Q: What does r2SCAN+rVV10 give for the reaction [C6H6N]* + Ru(tmm)(CO)3 → [C6H6N]Ru(tmm)(CO)2* + CO (Ru(tmm)(CO)3 = tricarbonyl(trimethylenemethane)ruthenium) at a full inhibitor layer of aniline (bound by aniline → C6H6N* + H*; 1.4 per nm²), less one molecule per cell, on dried amorphous SiO2 surface exposing strained Si sites (free OH density 1.4 nm⁻²) (1.45 nm² of surface per supercell) (remark: not checked against measurements; one patch of a glass that a learned potential made; the slab has a lower form)?
A: The ΔE_r for forming the adsorbed products from the non-interacting reactants is 1.26 eV.

Task: estimate the r2SCAN result for interstitial H in amorphous In-Zn oxide (In:Zn = 1:5) (150-atom sample no. 2, Fermi level at the conduction band minimum, against ½H2) (remark: a learned potential made the glass; not checked against measurements; the trap may ionise in a larger cell).
Answer: formation energy of a hydroxyl with two nearby trapped electrons at the most stable site in charge state -1 1.31 eV

Task: estimate the B2GP-PLYP-D3(BJ)//ωB97X-D3(BJ) result for the gas-phase bond fission of RuS3 yielding RuS2 + S (remark: not checked against measurements; a ground state's spin is unsure).
Answer: bond dissociation energy (BDE) at 0 K 4.75 eV

Task: estimate the r2SCAN + T-matrix and Boltzmann transport result for the B_Al defect in cubic AlP (neutral defects, 1 × 10²⁰ cm⁻³, 300 K, RTA) (remark: this method missed its lab check).
Answer: frequency below which phonons contribute 50% of κ_L 2.5 THz and phonon mean free path (MFP) at which cumulative κ reaches 50% of the total 350 nm

Q: What does r2SCAN-D4//ωB97X-D3(BJ) give for the gas-phase dissociative ionization e⁻ + TaCl4(OPh) → TaCl3(OPh)⁺ + Cl + 2 e⁻ (remark: not checked against measurements)?
A: The 0 K thermochemical limit for the reaction is 10.31 eV.

Task: estimate the r2SCAN+rVV10 result for the reaction Si-Si + NH3 → Si-NH2 + H-Si of one molecule with one Si-Si bond in hydrogenated amorphous silicon carbide (SiC:H) with 42% H (modelled as Si40C44H60) (at one 2.47 Å bond picked for a low transition state, with the attacked Si bonded to 3 C and 1 Si, and the leaving Si to 3 C and 1 Si at angles of 101°, 110° and 119° to the bond, with the molecule beside it, before it reacts) (remark: the glass is a bond-switching model).
Answer: Si(attacked)–Si(leaving) distance 2.51 Å, distance from the molecule-derived N to the attacked Si site 2.05 Å, distance d(N–H) between the molecule's N and the H being transferred 1.02 Å and leaving Si–transferred H separation 2.82 Å

Task: estimate the harmonic transition-state theory on optB88-vdW//rev-vdW-DF2 result for the reaction AlH2(Me-amd)* → AlH2* + Me-amd* on Cu(111) (Me-amd: N,N'-dimethylacetamidinate) (remark: the same calculation in rev-vdW-DF2 missed its lab check on barriers; DFT didn't follow the whole path; a reactant or product has no intact minimum).
Answer: base-10 logarithm of the per-site reverse rate constant in s⁻¹ at 300 °C and unit coverages 11.8

Task: estimate the r2SCAN+rVV10 result for the reaction Si-N + HF → Si-F + H-N of one molecule with one Si-N bond in a-SiN:H with 20 at.% H (Si44N62H26 model) (search over bonds of this kind, lowest result) (remark: this method missed its lab check on reaction energies; the glass is a bond-switching model).
Answer: overall reaction energy from the free gas molecule and guest-free glass to the product (negative if downhill) -1.98 eV